CuCoTi₆ in P6̄m2
functional: PBE
energy of formation: 0.00 eV per atom

MoTiN₂ in P3̄m1
functional: PBE
volume: 9.9 Å³ per atom

Mo4Se3Te5 in P3m1
functional: rev-vdW-DF2
energy of formation: -0.39 eV per atom

In₂Na₃F₅ in I4/mmm
functional: PBEsol
volume: 15.1 Å³ per atom